Relaxed structures from a DFT study of these cases:
- Ir in place of one Al atom in the top plane of the Al/Rh-terminated RhAl(110) surface
- Ir in place of one Al atom 2.2 Å below the Al/Rh-terminated RhAl(110) surface
- Ir in place of one Al atom 4.3 Å below the Al/Rh-terminated RhAl(110) surface

They can include metastable forms, forms that only their symmetry keeps from distorting, and reference structures, such as a clean host or a free molecule. Many lattices were held, and may come from another functional. Learned potentials proposed many of the starting structures, and made any amorphous part.

A slab (35 Al, 1 Ir and 36 Rh atoms), relaxed in rev-vdW-DF2 with the first 24 atoms held:
72
Lattice="8.9631 0 0 -2.9877 8.4505 0 0 0 24.1" pbc="T T F"
Rh 4.482 0 5.5
Al 1.992 0.704 5.5
Rh -0.498 1.408 5.5
Al 5.975 2.113 5.5
Rh 3.486 2.817 5.5
Al 0.996 3.521 5.5
Rh -1.494 4.225 5.5
Al 4.979 4.929 5.5
Rh 2.49 5.634 5.5
Al 0 6.338 5.5
Rh -2.49 7.042 5.5
Al 3.984 7.746 5.5
Al 0 0 7.613
Rh 6.473 0.704 7.613
Al 3.984 1.408 7.613
Rh 1.494 2.113 7.613
Al -0.996 2.817 7.613
Rh 5.477 3.521 7.613
Al 2.988 4.225 7.613
Rh 0.498 4.929 7.613
Al -1.992 5.634 7.613
Rh 4.482 6.338 7.613
Al 1.992 7.042 7.613
Rh -0.498 7.746 7.613
Al 1.991 0.704 9.713
Rh -0.498 1.408 9.715
Al 5.976 2.113 9.713
Rh 3.486 2.819 9.718
Al 0.996 3.523 9.714
Rh 7.468 4.224 9.716
Al 4.98 4.932 9.715
Rh 2.49 5.634 9.721
Al 0 6.336 9.715
Rh -2.489 7.043 9.716
Al 3.984 7.744 9.714
Rh 1.493 8.448 9.718
Al 8.962 0 11.84
Rh 6.476 0.703 11.812
Al 3.984 1.408 11.822
Rh 1.492 2.114 11.811
Al -0.994 2.817 11.84
Rh 5.484 3.526 11.817
Rh 0.495 4.929 11.821
Al -1.992 5.634 11.841
Rh 4.485 6.338 11.821
Rh -0.504 7.741 11.817
Al 2.984 4.237 11.85
Al 1.996 7.031 11.85
Rh 4.478 0.019 13.882
Rh -0.498 1.408 13.891
Rh 3.49 2.798 13.881
Rh -1.474 4.24 13.905
Rh 2.49 5.634 13.924
Rh 6.454 7.027 13.906
Al 1.988 0.699 13.959
Al 5.98 2.117 13.959
Al 1.003 3.525 13.98
Al 4.973 4.926 13.981
Al 0.007 6.342 13.981
Al 3.976 7.743 13.98
Rh 6.541 0.76 15.962
Rh 1.426 2.057 15.962
Rh 5.574 3.53 15.963
Rh 0.549 4.952 15.984
Rh 4.431 6.315 15.984
Rh -0.593 7.738 15.963
Ir 3.984 1.409 16.138
Al -0.96 2.854 16.148
Al 5.94 8.413 16.148
Al 3.047 4.053 16.163
Al -1.991 5.634 16.159
Al 1.933 7.214 16.163

A slab (35 Al, 1 Ir and 36 Rh atoms), relaxed in rev-vdW-DF2 with the first 24 atoms held:
72
Lattice="8.9631 0 0 -2.9877 8.4505 0 0 0 24.1" pbc="T T F"
Rh 4.482 0 5.5
Al 1.992 0.704 5.5
Rh -0.498 1.408 5.5
Al 5.975 2.113 5.5
Rh 3.486 2.817 5.5
Al 0.996 3.521 5.5
Rh -1.494 4.225 5.5
Al 4.979 4.929 5.5
Rh 2.49 5.634 5.5
Al 0 6.338 5.5
Rh -2.49 7.042 5.5
Al 3.984 7.746 5.5
Al 0 0 7.613
Rh 6.473 0.704 7.613
Al 3.984 1.408 7.613
Rh 1.494 2.113 7.613
Al -0.996 2.817 7.613
Rh 5.477 3.521 7.613
Al 2.988 4.225 7.613
Rh 0.498 4.929 7.613
Al -1.992 5.634 7.613
Rh 4.482 6.338 7.613
Al 1.992 7.042 7.613
Rh -0.498 7.746 7.613
Al 1.99 0.707 9.707
Rh 8.463 1.407 9.716
Al 5.975 2.113 9.71
Rh 3.488 2.818 9.716
Al 0.997 3.518 9.707
Rh 7.466 4.226 9.719
Al 4.982 4.932 9.716
Rh 2.492 5.636 9.717
Al 0 6.338 9.715
Rh 6.471 7.039 9.717
Al 3.981 7.743 9.716
Rh 1.497 8.449 9.719
Al 8.959 0.004 11.834
Rh 6.473 0.704 11.814
Al 3.983 1.416 11.836
Rh 1.494 2.112 11.819
Al 7.968 2.809 11.836
Rh 5.478 3.521 11.814
Al 2.992 4.221 11.834
Rh 0.507 4.909 11.803
Rh 4.481 6.338 11.818
Rh -0.508 7.767 11.803
Al -1.961 5.645 11.88
Al 1.961 7.03 11.88
Rh 4.492 0.048 13.907
Rh 8.465 1.404 13.907
Rh 3.486 2.821 13.906
Rh 7.459 4.176 13.906
Rh 2.531 5.602 13.909
Rh 6.432 7.073 13.909
Al 2.003 0.674 13.978
Al 5.975 2.112 13.981
Al 0.985 3.55 13.978
Al 4.999 4.919 13.973
Ir 0 6.338 14.04
Al 3.964 7.756 13.972
Rh 6.462 0.699 15.978
Rh 1.494 2.112 15.978
Rh 5.489 3.526 15.978
Rh 4.481 6.338 15.964
Rh 0.529 4.841 16.072
Al -1.944 5.654 16.086
Al 1.945 7.022 16.087
Rh -0.529 7.834 16.072
Al 8.938 0.021 16.195
Al 3.989 1.445 16.194
Al 7.961 2.78 16.194
Al 3.013 4.204 16.195

A slab (35 Al, 1 Ir and 36 Rh atoms), relaxed in rev-vdW-DF2 with the first 24 atoms held:
72
Lattice="8.9631 0 0 -2.9877 8.4505 0 0 0 24.1" pbc="T T F"
Rh 4.482 0 5.5
Al 1.992 0.704 5.5
Rh -0.498 1.408 5.5
Al 5.975 2.113 5.5
Rh 3.486 2.817 5.5
Al 0.996 3.521 5.5
Rh -1.494 4.225 5.5
Al 4.979 4.929 5.5
Rh 2.49 5.634 5.5
Al 0 6.338 5.5
Rh -2.49 7.042 5.5
Al 3.984 7.746 5.5
Al 0 0 7.613
Rh 6.473 0.704 7.613
Al 3.984 1.408 7.613
Rh 1.494 2.113 7.613
Al -0.996 2.817 7.613
Rh 5.477 3.521 7.613
Al 2.988 4.225 7.613
Rh 0.498 4.929 7.613
Al -1.992 5.634 7.613
Rh 4.482 6.338 7.613
Al 1.992 7.042 7.613
Rh -0.498 7.746 7.613
Rh 4.482 0 9.73
Al 1.989 0.696 9.716
Rh 8.463 1.409 9.714
Al 5.982 2.11 9.715
Rh 3.496 2.788 9.69
Rh -1.494 4.225 9.711
Rh 2.48 5.663 9.69
Al -0.007 6.341 9.715
Rh -2.487 7.041 9.714
Al 3.986 7.754 9.715
Al 1.027 3.533 9.757
Al 4.949 4.917 9.757
Rh 6.468 0.703 11.833
Rh 1.463 2.063 11.833
Rh 5.531 3.499 11.832
Rh 0.445 4.951 11.832
Rh 4.513 6.388 11.833
Rh -0.492 7.747 11.833
Al 0 0 11.854
Al 3.968 1.452 11.856
Al -0.984 2.808 11.853
Ir 2.988 4.225 11.877
Al 6.961 5.642 11.853
Al 2.008 6.999 11.856
Rh 4.482 0 13.913
Rh 8.463 1.41 13.93
Rh -1.493 4.225 13.928
Rh -2.487 7.04 13.93
Al 1.989 0.693 13.994
Al 5.984 2.108 13.994
Rh 3.502 2.772 13.988
Al 1.03 3.535 13.956
Al 4.946 4.915 13.956
Rh 2.473 5.678 13.988
Al -0.008 6.343 13.994
Al 3.988 7.757 13.994
Rh 6.478 0.706 15.992
Rh 1.484 2.113 15.987
Rh 5.485 3.527 15.989
Rh 0.491 4.923 15.989
Rh 4.493 6.338 15.986
Rh -0.502 7.744 15.992
Al 0.001 0 16.178
Al 3.992 1.382 16.194
Al -0.992 2.82 16.169
Al 2.988 4.225 16.185
Al 6.969 5.63 16.169
Al 1.985 7.068 16.194
